Task: estimate the RPBE result for indium cluster containing 5 atoms, supported on molybdenum(110) (lowest total energy among the structures sampled, no cluster-surface reaction) (remark: the same calculation in r2SCAN+rVV10 missed its lab check; a larger cell may hold a lower, longer shape).
Answer: binding energy per atom against isolated adatoms (positive if bound) 0.13 eV, energy to detach one atom as an isolated adatom 0.14 eV, binding energy per atom against free atoms (positive if bound) 2.70 eV and energy to split into adsorbed clusters of 3 and 2 atoms 0.22 eV

Q: What does r2SCAN+rVV10 give for a 4-atom titanium nucleus on the clean TaC(100) surface (lowest total energy among the structures sampled, no cluster-surface reaction) (remark: this method missed its lab check; its magnetic state differs between methods)?
A: The binding energy per atom against isolated adatoms (positive if bound) is 0.90 eV, the energy to detach one atom as an isolated adatom is 1.82 eV, the energy per atom relative to the bulk metal is 0.41 eV, the binding energy per atom against free atoms (positive if bound) is 4.47 eV and the energy to split into adsorbed clusters of 2 and 2 atoms is 1.86 eV.

Q: What does GGA-PBEsol give for a 5-atom ruthenium cluster on the bare (0001) face of β-Si3N4 (lowest total energy among the structures sampled, no cluster-surface reaction) (remark: the same calculation in r2SCAN+rVV10 missed its lab check; the surface is metastable, as it has a lower form)?
A: The binding energy per atom against isolated adatoms (positive if bound) is 0.22 eV, the energy to detach one atom as an isolated adatom is -0.05 eV, the energy per atom relative to the bulk metal is 1.42 eV, the binding energy per atom against free atoms (positive if bound) is 6.35 eV and the energy to split into adsorbed clusters of 3 and 2 atoms is -0.72 eV.

Q: What does r2SCAN+rVV10 give for Cu_5 on clean monoclinic ZrO2(-111) (lowest total energy among the structures sampled, no cluster-surface reaction) (remark: this method missed its lab check)?
A: The binding energy per atom against isolated adatoms (positive if bound) is 1.17 eV, the energy to detach one atom as an isolated adatom is 1.40 eV, the energy per atom relative to the bulk metal is 1.33 eV, the binding energy per atom against free atoms (positive if bound) is 2.80 eV and the energy to split into adsorbed clusters of 3 and 2 atoms is 1.60 eV.